{"compound": "hexagonal La2O3(0001) dosed from the pristine state to 5.8 adsorbed HBr per nm²", "system": "1.20 nm² slab cell", "method": "r²SCAN+rVV10", "remark": "a rebuilt layer, which a real surface needn't reach", "shift of the vacuum level from the unmodified surface (against the potential deep in the slab) [eV]": 1.60}
{"compound": "initially bare α-quartz SiO2(0001), closed by siloxane bridges, after replacing 3.5 O per nm² by S", "system": "1.44 nm² slab cell", "method": "rev-vdW-DF2//r²SCAN+rVV10", "shift of the vacuum level from the unmodified surface (against the potential deep in the slab) [eV]": -0.07}
{"compound": "fluorinated MgO(111) with 13.1 bridging F per nm² and 6.6 adsorbed HF per nm²", "system": "0.92 nm² slab cell", "method": "HSE06//r²SCAN+rVV10", "remark": "a rebuilt layer, which a real surface needn't reach", "shift of the vacuum level from the unmodified surface (against the potential deep in the slab) [eV]": -0.40}
{"compound": "bare GaN(10-10) following hydrogen adsorption, 4.1 × 10¹⁴ cm⁻² H added", "system": "0.99 nm² slab cell", "method": "rev-vdW-DF2//r²SCAN+rVV10", "shift of the vacuum level from the unmodified surface (against the potential deep in the slab) [eV]": -0.09}
{"compound": "diamond(100)-(2×1), with one H on each dimer atom, after replacing 11.9 H per nm² by F", "system": "1.01 nm² slab cell", "method": "RPBE//r²SCAN+rVV10", "remark": "r2SCAN+rVV10 missed its lab check on level shifts", "shift of the vacuum level from the unmodified surface (against the potential deep in the slab) [eV]": 3.16}
{"compound": "bare GaAs(110) following hydrogen adsorption, 4.4 × 10¹⁴ cm⁻² H added", "system": "1.35 nm² slab cell", "method": "RPBE//r²SCAN+rVV10", "remark": "r2SCAN+rVV10 missed its lab check on level shifts", "shift of the vacuum level from the unmodified surface (against the potential deep in the slab) [eV]": -0.09}
{"compound": "4H-SiC(000-1) with a full H monolayer on the surface C atoms, after 12.2 nm⁻² of the H have been replaced by Cl", "system": "0.98 nm² slab cell", "method": "RPBE//r²SCAN+rVV10", "remark": "a rebuilt layer, which a real surface needn't reach; on the hexagonally stacked one of this polytype's two terraces; r2SCAN+rVV10 missed its lab check on level shifts", "shift of the vacuum level from the unmodified surface (against the potential deep in the slab) [eV]": 2.65}
{"compound": "β-Si3N4(0001) (6.0 OH/nm², 6.0 NH/nm²) after Br substitution of 6.0 OH/nm²", "system": "1.50 nm² slab cell", "method": "rev-vdW-DF2//r²SCAN+rVV10", "remark": "the starting surface has a lower form", "shift of the vacuum level from the unmodified surface (against the potential deep in the slab) [eV]": -0.20}
{"compound": "(111) surface of cubic bixbyite Y2O3, initially clean, following adsorption of 3.1 HCl nm⁻²", "system": "1.94 nm² slab cell", "method": "HSE06//r²SCAN+rVV10", "remark": "a rebuilt layer, which a real surface needn't reach", "shift of the vacuum level from the unmodified surface (against the potential deep in the slab) [eV]": 0.24}
{"compound": "rutile-type SnO2(110) slab with 7.0 HBr per nm² adsorbed on its originally bare surface", "system": "1.29 nm² slab cell", "method": "HSE06//r²SCAN+rVV10", "remark": "a rebuilt layer, which a real surface needn't reach; sensitive to the slab's thickness", "shift of the vacuum level from the unmodified surface (against the potential deep in the slab) [eV]": 1.28}
{"compound": "initially clean α-Al2O3(1-102) surface after adsorption of 12.3 HF molecules per nm²", "system": "1.22 nm² slab cell", "method": "RPBE//r²SCAN+rVV10", "remark": "a rebuilt layer, which a real surface needn't reach", "shift of the vacuum level from the unmodified surface (against the potential deep in the slab) [eV]": 1.30}
{"compound": "fluorinated rutile GeO2(110), with 5.6 terminal F and 5.6 bridging F per nm², after adsorbing 1.9 HF per nm²", "system": "1.07 nm² cell", "method": "HSE06//r²SCAN+rVV10", "remark": "sensitive to the slab's thickness", "shift of the vacuum level from the unmodified surface (against the potential deep in the slab) [eV]": 0.28}
{"compound": "initially clean amorphous InGaZnO4 after adsorption of 3.4 HF/nm²", "system": "1.16 nm² slab cell", "method": "rev-vdW-DF2//r²SCAN+rVV10", "remark": "a rebuilt layer, which a real surface needn't reach; one patch of a glass that a learned potential made", "shift of the vacuum level from the unmodified surface (against the potential deep in the slab) [eV]": -0.12}
{"compound": "Cu2O(111) from a bare start, with 0.8 O per nm² substituted, each by 2 Cl", "system": "1.24 nm² slab cell", "method": "rev-vdW-DF2//r²SCAN+rVV10", "remark": "a rebuilt layer, which a real surface needn't reach; its electronic state is in doubt", "shift of the vacuum level from the unmodified surface (against the potential deep in the slab) [eV]": 0.28}
{"compound": "initially bare monoclinic WO3(001), after replacing 3.7 O per nm² by 2 F each", "system": "1.08 nm² cell", "method": "rev-vdW-DF2//r²SCAN+rVV10", "remark": "a rebuilt layer, which a real surface needn't reach", "shift of the vacuum level from the unmodified surface (against the potential deep in the slab) [eV]": 1.05}
{"compound": "Cl-terminated Ge(111) (one Cl per top Ge atom) with 1.6 Cl per nm² additionally adsorbed", "system": "1.25 nm² slab cell", "method": "rev-vdW-DF2//r²SCAN+rVV10", "remark": "a rebuilt layer, which a real surface needn't reach; r2SCAN+rVV10 missed its lab check on level shifts", "shift of the vacuum level from the unmodified surface (against the potential deep in the slab) [eV]": 0.13}
{"compound": "initially clean TiO2-ended tetragonal SrTiO3(001) slab in which 9.9 O nm⁻² have each been replaced by 2 F", "system": "1.21 nm² slab cell", "method": "rev-vdW-DF2//r²SCAN+rVV10", "remark": "a rebuilt layer, which a real surface needn't reach; the slab may be too thin", "shift of the vacuum level from the unmodified surface (against the potential deep in the slab) [eV]": 0.70}
{"compound": "hydroxylated monoclinic ZrO2(001), with 7.5 bridging OH per nm², after replacing 5.6 OH per nm² by F", "system": "1.07 nm² cell", "method": "r²SCAN+rVV10", "shift of the vacuum level from the unmodified surface (against the potential deep in the slab) [eV]": 0.85}
{"compound": "HCl-adsorbed anatase TiO2(001) (10.9 HCl/nm², initially bare)", "system": "1.28 nm² slab cell", "method": "rev-vdW-DF2//r²SCAN+rVV10", "remark": "a rebuilt layer, which a real surface needn't reach; the starting surface has a lower form", "shift of the vacuum level from the unmodified surface (against the potential deep in the slab) [eV]": 1.14}
{"compound": "AlN(0001) with 2.0 × 10¹⁴ HCl/cm² adsorbed on an initial termination of 75% Al–NH2 and 25% Al–NH3", "system": "1.00 nm² slab cell", "method": "r²SCAN+rVV10", "remark": "a rebuilt layer, which a real surface needn't reach; the polar slab has an unscreened field", "shift of the vacuum level from the unmodified surface (against the potential deep in the slab) [eV]": 0.71}
{"compound": "bare InP(110) following iodine adsorption, 12.2 × 10¹⁴ cm⁻² I added", "system": "1.47 nm² slab cell", "method": "rev-vdW-DF2//r²SCAN+rVV10", "remark": "a lower structure may exist; a rebuilt layer, which a real surface needn't reach; r2SCAN+rVV10 missed its lab check on level shifts", "shift of the vacuum level from the unmodified surface (against the potential deep in the slab) [eV]": 0.85}
{"compound": "Si(110), with one H on each top Si atom, after adsorbing 9.6 H per nm²", "system": "1.25 nm² cell", "method": "RPBE//r²SCAN+rVV10", "remark": "a rebuilt layer, which a real surface needn't reach; r2SCAN+rVV10 missed its lab check on level shifts", "shift of the vacuum level from the unmodified surface (against the potential deep in the slab) [eV]": 0.09}